PBE+D3 gives CdMgO2 (P4/mmm, No. 123) a G_VRH of 67.03 GPa, a Hill-averaged Young's modulus of 172.2 GPa, an alloy formation enthalpy from the Fm-3m parent compounds MgO and CdO of 130.6 meV atom⁻¹, a Poisson's ratio ν_H in the Hill approximation of 0.284, a longitudinal sound velocity v_l (polycrystalline) of 6.169 km/s and a transverse elastic wave velocity in the polycrystal of 3.385 km/s.